layer of SiO₂ on top of Si₃N₄, N atom (bonded to 3 Si at 1.68 to 1.76 Å; 3.8 Å from the defect's centre; 3.7 Å into the amorphous Si3N4 from the interface) at a Si dangling bond (backed by two N and one O) (charge -1; 0.2 Å into the amorphous Si3N4 from the interface) in a stack by HSE (remark: one small model of the interface) → intrinsic-atomic-orbital (IAO) charge of N (ground state) -1.09 e
SiO2 on the polar faces of GaN, N atom (bonded to 4 Ga at 1.90 to 2.05 Å; 5.2 Å from the defect's centre; 0.8 Å into the GaN from the interface at the N face (000-1) of GaN) at an N vacancy (charge +1; 5.9 Å into the GaN from the interface at the N face (000-1) of GaN) in a stack by HSE (remark: one small model of the interface) → intrinsic-atomic-orbital (IAO) charge of N (ground state) -0.88 e